YCu3Ti4O12 (space group Im-3); r²SCAN+U; G 108 GPa; Young's modulus of elasticity 281 GPa
NaLi5Mo2Te3Se4 (space group P312, #149); r²SCAN+rVV10; area-averaged γ of the equilibrium crystal shape (ECS) 0.30 J/m^2; percentage of total facet area from the dominant form in the equilibrium morphology 68 %; flatness of the Wulff polyhedron 4.43; elongation of the Wulff shape 1; nanoparticle formation energy (size 5 nm) -0.852 eV per atom